Simulation summary

At the DFT (PBEsol) level, La3Al3Ga2SnO14 (P321) shows a formation energy referenced to the P321 phases of La3Ga5SnO14 and La3Al5SnO14 of 3.700 meV atom⁻¹.